formula & case & method & remark & result \\
\hline
α-cristobalite SiO$_2$(101) slab with single (Q3) silanols at a coverage of 4.9 nm⁻² & C atom (in a molecule with no bond to the surface; bonded to 3 H and Si; one of 3 alike) of intact adsorbed SiMe3(OMe), at a coverage of 0.61/nm² & PBEsol ΔSCF on r²SCAN+rVV10 geometries & its lab check passed, but had no case like this & core-level C 1s binding energy (from the vacuum level of the adsorbate-free surface, calibrated to one measured line) 289.79 eV \\
amorphous HfO2 with 6.7 OH per nm² & C atom (in C11H24HfN3; bonded to 3 H and N; one of 6 alike) of reacted HfCp(NMe2)3 (split into C9H17HfN2 (on O) and C2H7N (with H from the slab, with no bond to the surface)), coverage 0.84 per nm² & PBEsol ΔSCF on r²SCAN+rVV10 geometries & its lab check passed, but had no case like this; one small patch, and a learned potential made the glass; other products may be lower & core-level C 1s binding energy (from the vacuum level of the adsorbate-free surface, calibrated to one measured line) 289.30 eV \\
hydroxylated α-Al$_2$O$_3$(0001) surface with 15.3 bridging OH groups per nm² & C atom (in C8H8O2Ru; bonded to O and Ru; one of 2 alike) of the adsorbed product of the step Ru(chd)(CO)3 → Ru(chd)(CO)2* + CO (chd = 1,3-cyclohexadiene), at a coverage of 0.73/nm² & r²SCAN ΔSCF on r²SCAN+rVV10 geometries & its lab check passed, but had no case like this; the product may have lower forms & core-level C 1s binding energy (from the vacuum level of the adsorbate-free surface, calibrated to one measured line) 291.13 eV \\
bare Mo(110) & C atom (in C4H9S; bonded to 2 H, C and S) of reacted BuSH (split into C4H9S (on Mo) and H (on Mo)), coverage 0.89 per nm² & PBEsol ΔSCF on r²SCAN+rVV10 geometries & its lab check passed, but had no case like this; other products may be lower & core-level C 1s binding energy (from the Fermi level, calibrated to one measured line) 284.83 eV \\